the GaCuPt6 (331) surface in No. 225 was studied in r²SCAN, where its γ_surf equals 1.77 J/m^2. Within r²SCAN, the ScHgO2 (11-2) surface in No. 10 is found to have a γ_surf of 0.55 J/m^2. The (102) surface of CdGa2SiAs4 in I-42m was studied in r2SCAN+rVV10, where its γ_surf equals 0.80 J/m^2. Within r2SCAN+rVV10, the Ba2SiTe4 (010) surface in No. 11 is found to have a γ_surf of 0.36 J/m^2. Within GGA-PBEsol, the Ta3AlN4 (10-10) surface in No. 194 is found to have a γ_surf of 2.74 J/m^2. Within GGA-PBEsol, the (11-20) surface of Ni4Ga2Ge5 in R-3m (no spin) is found to have a γ_surf of 1.02 J/m^2. The (0001) surface of NiSc8In22TcS48 in R3 was studied in r²SCAN, where its γ_surf equals 0.27 J/m^2. Within r²SCAN, the (11-21) surface of LaFe3Pt2 in P6/mmm is found to have a γ_surf of 1.54 J/m^2.